Simulation summary

## ScTe in P6<sub>3</sub>/mmc
revTPSS results
remark: doubtful: it includes the strain energy of another functional's geometry
heat of formation: -1.24 eV per atom